According to r²SCAN, the bcc Mo Σ11 (113)[1$\bar{1}$0] symmetric tilt grain boundary containing Zn (Mo substitutional site, 2.3 Å off the boundary plane, 1 solute/0.99 nm²) (remark: this method missed its lab check) has an E$_{seg}$ vs. substitutional solute in bulk Mo (E$_{seg}$ < 0: segregation favored) of -0.25 eV.
According to r²SCAN, Pd segregant at the Ta-terminated Mo(110)/WC-type TaN(0001) coincidence interface (substituting on the most open Mo site, one solute atom per 1.05 nm², matched at 15:14 surface cells, rotated by 0.4°, TaN strained by 1.4% and -0.7%) (remark: not checked against measurements; an idealized interface, with no sites tried inside the TaN) has an E$_{seg}$ vs. substitutional solute in bulk Mo (E$_{seg}$ < 0: segregation favored) of -0.49 eV.